Simulation summary

| Crystal | Case | Functional | Remark | ΔIP vs. bare film (bulk VBM reference, mean of both surfaces) [eV] |
|---|---|---|---|---|
| a free-standing (101) film of 8 cation layers cut from polar orthorhombic (Pca21) ZrO2 | polar axis c, with 3 × (O replaced by NH) on each face per 37 Å² cell | one-shot HSE06 on r²SCAN+rVV10 orbitals and geometries | not checked against measurements; the bare film is only metastable; it may have no barrier to the lower form; sensitive to the arrangement of H; only metastable | -0.91 |